Calculated properties

With DFT (PBE), we obtain for GeO2 (#9) ((001) in-plane biaxial strain of +0.75%) a strain-induced change in total energy of 0.145 meV atom⁻¹ and a mean in-plane stress σ∥ (positive = tensile) of 0.468 GPa.
Calculations on GeSi3 (#31) ((001) in-plane biaxial strain of +1.5%) with DFT (PBEsol) yield a strain-induced change in total energy of 4.430 meV atom⁻¹ and a mean in-plane stress σ∥ (positive = tensile) of 2.287 GPa.
With PBE+D3(BJ), we obtain for 15R-ZnS (uniaxial [1-100] strain of -0.5%) a strain-induced change in total energy of 0.110 meV atom⁻¹ and an axial stress under uniaxial loading (tensile positive) of -0.451 GPa.
Calculations on CuMnSb (#119) (uniaxial [110] strain of +1%) with PET-OMat-S (machine-learned potential) yield a strain-induced change in total energy of 0.296 meV atom⁻¹ and an axial stress under uniaxial loading (tensile positive) of 0.474 GPa.